Simulation summary

Q: What does DFT (r2SCAN) give for Ge$_9$Si$_7$ (Cm)?
A: The a-axis length is 13.04 angstrom, the b lattice parameter is 3.935 angstrom and the unit cell dimension c is 13.62 angstrom.

Task: estimate the r2SCAN+D3(BJ) result for Sb$_4$AsTe$_7$ (P$\bar{3}$m1).
Answer: formation energy per atom -0.1 eV atom⁻¹

Task: estimate the hybrid DFT (HSE06) result for Hf substituting for Zr (11-fold site) in Zr6AuBi2 (P31m) (1 in 18).
Answer: N(E) within ~0.4 eV of E$_F$ 0.511 states/eV per atom

Q: What does hybrid DFT (HSE06) give for intermetallic ZrAu$_2$Al$_2$(100) surface (P4/nmm) (8.1-Å-thick slab) (remark: doubtful: it includes the strain energy of another functional's geometry)?
A: The surface energy per unit area is 1.5 J/m².

Q: What does DFT (r2SCAN) give for intermetallic Ca$_2$AgGa$_5$ (Cmcm)?
A: The calculated band gap is 0.0 eV.

Q: What does hybrid DFT (HSE06) give for In$_2$B$_2$PAs$_3$ (Cm) (remark: doubtful: it includes the strain energy of another functional's geometry)?
A: The formation energy per atom is 0.1 eV atom⁻¹.

Task: estimate the hybrid DFT (HSE06) result for a (110) slab of intermetallic Pt$_3$Pd$_2$ (around 8 Å thick, {100} surface in the parent cubic setting, substitutional Ni on the outermost Pd sites).
Answer: N(E) within ~0.2 eV of E$_F$ 0.461 states/eV per atom, spin polarisation in the vicinity of the Fermi level -27.14 % and max. atomic spin moment m$_s$ 1.571 μB

Task: estimate the DFT (r2SCAN) result for intermetallic CrFeCoGa(110) surface (F$\bar{4}$3m) (4.0-Å-thick slab) (remark: doubtful).
Answer: N(E) within ~0.2 eV of E$_F$ 0.872 states/eV per atom, spin polarisation in the vicinity of the Fermi level -33.33 % and max. atomic spin moment m$_s$ 2.727 μB

Task: estimate the DFT (r2SCAN) result for a neutral B vacancy (site 1 of 2) in CaCr2B6 (Immm) (27-atom cell).
Answer: average outward displacement of the defect's nearest neighbors 0.094 angstrom and maximum atomic displacement in the host lattice 0.199 angstrom

Task: estimate the optB88-vdW result for the (10-10) surface of BaPd2Au (R-3m) (4.0 Å film) (remark: doubtful: it includes the strain energy of another functional's geometry).
Answer: surface energy per unit area 1.1 J/m²

Q: What does HSE03 give for intermetallic FePt$_5$(10$\bar{1}$0) surface (P$\bar{6}$2m) (12.4-Å-thick slab)?
A: The calculated band gap is 0.0 eV.

Task: estimate the hybrid DFT (HSE06) result for intermetallic Sc$_3$NiZn$_2$ (P2/m).
Answer: cell volume per atom 18 Å³/atom

Q: What does DFT-LDA give for intermetallic FeCo$_3$Pd$_3$(100) surface (Imm2) (4.0-Å-thick slab) (remark: doubtful: it includes the strain energy of another functional's geometry)?
A: The surface energy per unit area is 2.8 J/m².

Q: What does DFT (PBEsol) give for $\mathrm{V_{Hf}}$[0] in scandium hafnium nitride ScHf$_3$N$_4$ (Pm$\bar{3}$m) (32-atom host supercell, chemical potentials taken from the elemental phases) (remark: doubtful)?
A: The E$_{form}$ is 3.3 eV.

Task: estimate the r2SCAN+SOC result for intermetallic Hf$_3$ZrRh$_2$ (P4mm).
Answer: N(E) within ~0.4 eV of E$_F$ 0.726 states/eV per atom

Q: What does DFT (PBEsol) give for Pb$_4$Cd$_2$Se$_5$Te (P$\bar{3}$m1)?
A: The lowest zone-center optical phonon frequency (negative if imaginary) is 28.77 cm-1.

Task: estimate the r2SCAN+SOC result for intermetallic Ti$_2$MoPd(110) surface (Fm$\bar{3}$m) (6.6-Å-thick slab).
Answer: WF 4.5 eV

Task: estimate the WC result for $\mathrm{Hf_{Y}}$ (site 1 of 2) in yttrium silicide YSi$_3$ (I4/mmm) (doped with 12.5% hafnium).
Answer: N(E) within ~0.4 eV of E$_F$ 0.380 states/eV per atom

Task: estimate the DFT (r2SCAN) result for $\mathrm{As_{Bi}}$ in titanium tin bismuth nitride Ti$_4$SnBiN$_2$ (P$\bar{6}$m2) (on 1 of 4 sublattice sites) (remark: doubtful).
Answer: substitution energy -1.4 eV

Q: What does DFT (PBEsol) give for Pb substituting for Al in Fr2AlSb2 (C2/c) (1 in 6)?
A: The substitution energy is 0.4 eV.

Task: estimate the hybrid DFT (HSE06) result for Ba2YO3F (P4/nmm).
Answer: formation energy per atom -3.3 eV atom⁻¹

Task: estimate the PBEsol+DMFT result for the titanium bromide TiBr$_2$ (Cm).
Answer: largest local d moment surviving at long times in the paramagnet 0.000 μB and largest instantaneous d-shell magnetic moment 1.604 μB

Q: What does DFT (PBEsol) give for Ca2ZnO3 (Cmc21)?
A: The Hill-averaged shear modulus G$_H$ is 31.74 GPa, the modulus of elasticity (Hill average) is 86.08 GPa, the Poisson's ratio ν$_H$ in the Hill approximation is 0.356, the longitudinal acoustic velocity (polycrystalline average) is 6.191 km s⁻¹ and the transverse wave speed c$_T$ in a polycrystalline solid is 2.928 km s⁻¹.

Q: What does rev-vdW-DF2 give for a sheet of HfNAt (Pmmn) (2 layers)?
A: The electron effective mass m* is 0.26 m_e.

Q: What does hybrid DFT (HSE06) give for Y$_3$GeTe$_2$(010) surface (C2/m) (6.3-Å-thick slab)?
A: The N(E) within ~0.2 eV of E$_F$ is 0.343 states/eV per atom.

Q: What does DFT (r2SCAN) give for the yttrium osmium nickel germanide Y$_2$OsNiGe$_4$ (Pm)?
A: The N(E) within ~0.4 eV of E$_F$ is 0.465 states/eV per atom.

Q: What does DFT (r2SCAN) give for intermetallic PtCu$_2$Ni$_4$ (P$\bar{1}$)?
A: The mean interatomic distance between copper and its 12 nearest neighbouring atoms is 2.542 angstrom.

Q: What does DFT (r2SCAN) give for HfZr$_3$Ti$_4$Mn$_4$Ru$_4$ (P$\bar{4}$3m) (remark: doubtful)?
A: The cell volume per atom is 16 Å³/atom.

Task: estimate the DFT (PBEsol) result for the strontium calcium chromium oxide SrCaCr$_2$O$_8$ (I$\bar{4}$m2).
Answer: lowest zone-center optical phonon frequency (negative if imaginary) 51.37 cm-1

Task: estimate the optB86b-vdW result for MgPb7Se8 (C2/m) (remark: doubtful: it includes the strain energy of another functional's geometry).
Answer: formation energy per atom -0.6 eV atom⁻¹

Q: What does optB88-vdW give for the (010) surface plane of iridium indium bismuth oxide IrIn$_2$BiO$_8$ (Cmmm) (3.5-Å-thick slab) (remark: not the ground state; doubtful: it includes the strain energy of another functional's geometry)?
A: The surface energy per unit area is 0.8 J/m².

Q: What does PET-OMat-S (machine-learned potential) give for $\mathrm{Mo_{Zr}}$[0] (8-fold site) in intermetallic Zr$_3$MoRh$_2$ (P4/mmm) (24-atom host supercell, chemical potentials taken from the elemental phases)?
A: The E$_{form}$ is 2.6 eV.